Calculated properties

| Formula | Symmetry | Method | Remark | Enthalpy of mixing ΔH_mix from the Imma end members MgCuHfO4 and MgCuSiO4 [meV/atom] |
|---|---|---|---|---|
| monoclinic Mg2Cu2HfSiO8 | C2/m, monoclinic | MACE-MPA-0 (machine-learned potential) | doubtful: the cell and its end members may not have kept one structure | 32.94 |